Computed values

- tetragonal WCu (P4/mmm), -3% biaxial strain in the (001) plane: PET-OMAD-S (machine-learned potential) lowest zone-centre optic mode frequency (negative when imaginary) 142.6 1/cm